First-principles data

| Crystal | Case | Method | Remark | Mean initial-state O 1s binding-energy shift (relative to the same atoms without the defect) [eV] |
|---|---|---|---|---|
| amorphous InGaZnO4 of low density (5.24 g/cm³) | 10 O atoms (those within 4 Å of the defect) at an O vacancy (charge +2; the missing O was bonded to 2 Ga and 1 Zn; nearest metals Ga at 2.2 Å, Zn at 2.3 Å, Ga at 2.6 Å, Zn at 3.0 Å and Ga at 3.3 Å) | r²SCAN | not checked against measurements; a learned potential made the glass; the structure isn't a minimum in HSE06; includes a lasting rearrangement of the glass; without the cell's charged background, about 0.2 eV higher per unit of positive charge | -0.30 |